Calculated properties

## Nb2HgZn5 in P4/mmm, (001) surface
r2SCAN results
remark: on the NbHg side of (001), next to Nb
DFT-r2SCAN reaction barrier for CH₄ dissociation starting from the free molecule and clean surface: 0.48 eV
CH₄ dissociation barrier relative to the adsorbed molecule at the r2SCAN level: 0.67 eV
energy of the CH₄ dissociation transition state with the r2SCAN functional: 0.48 eV
r2SCAN energy of CH₄ fragments coadsorbed on neighboring sites: -0.13 eV

## (0001)-oriented Zn₂CaN₂ surface in P-3m1, No. 164
r2SCAN results
remark: on (0001), C next to Zn, H to N and Zn
DFT-r2SCAN reaction barrier for CH₄ dissociation starting from the free molecule and clean surface: 1.06 eV
CH₄ dissociation barrier relative to the adsorbed molecule at the r2SCAN level: 1.14 eV
energy of the CH₄ dissociation transition state with the r2SCAN functional: 1.06 eV